DFT results

crystal, system, method, remark, activation energy from the adsorbed state [eV], transition-state energy relative to the separated reactants [eV], "backward activation energy Ea,b (adsorbed products as reference) [eV]", "overall reaction barrier, taken as the greatest climb from any state to a later one on the energy profile including desorption [eV]"
α-cristobalite SiO2(101) with 4.9 NH2 per nm², "etch step (*O)SiF3 + H2O(g) → *OH + SiF3(OH)(g) (H2O breaking the last Si-O back bond; once the site has reacted with 2 HF), simulation box with 1.63 nm² in-plane area", rev-vdW-DF2//r2SCAN+rVV10, "r2SCAN+rVV10 missed its lab check on barriers; the surface is metastable, as it has a lower form", 1.18, 0.64, 0.96, 1.18